According to GGA-PBEsol, the (10-10) surface of Ti3TaSn2 in P-3m1, no. 164 (4.0 Å film) has a DOS near E_F (about ±0.2 eV) of 1.616 states/eV per atom.

At the r²SCAN level, the (1 0 0) surface of CaNbO3 in Pnma, no. 62 (11.3 Å film) shows a DOS near E_F (about ±0.2 eV) of 0.422 states/eV per atom.

At the r²SCAN level, FeIr4Rh3 in C2/m, no. 12 shows a DOS near E_F (about ±0.2 eV) of 1.020 states/eV per atom, a spin polarisation near the Fermi level of 0.71 % and a highest spin moment of any atom of 3.318 μB.

According to r2SCAN+SOC, HfZr2NbN4 in R-3m, no. 166 has a DOS near E_F (about ±0.2 eV) of 0.345 states/eV per atom.

At the r²SCAN level, a (101) slab of Zr2TiZn3 (about 12 Å thick ({310} on the underlying cubic axes), with Cu for the outermost Zn) (remark: doubtful: the cells may be in different spin or electronic states, so their differences needn't come from the stated change) shows a DOS near E_F (about ±0.2 eV) of 0.626 states/eV per atom.

At the GGA-PBEsol level, the (110) surface of ScRuNiZn in F-43m (8.6 Å film) shows a DOS near E_F (about ±0.2 eV) of 0.766 states/eV per atom.

According to HSE, the (1 1 0) surface of RuRh2NiAl4 in P4mm, no. 99 (4.2 Å film) has a DOS near E_F (about ±0.2 eV) of 0.421 states/eV per atom.

At the r²SCAN level, the (0 0 1) surface of TaNb2W2Si10 in Fmmm, no. 69 (11.4 Å film) shows a DOS near E_F (about ±0.2 eV) of 0.473 states/eV per atom.

At the vdW-DF-C09 level, the (1 0 0) surface of Pt6Ag5 in C2/m, no. 12 (14.7 Å film) shows a DOS near E_F (about ±0.2 eV) of 0.826 states/eV per atom.

At the GGA-PBEsol level, the (100) surface of PtZn3 in Pmmn (6.5 Å film) shows a DOS near E_F (about ±0.2 eV) of 0.366 states/eV per atom.

According to DFT-LDA, the (0 1 0) surface of MoCoNi2Si5 in Imm2, no. 44 (3.8 Å film) has a DOS near E_F (about ±0.2 eV) of 0.778 states/eV per atom.

At the HSE level, the (0 0 1) surface of Zr8CN2 in C2/m, no. 12 (9.7 Å film) shows a DOS near E_F (about ±0.2 eV) of 0.789 states/eV per atom.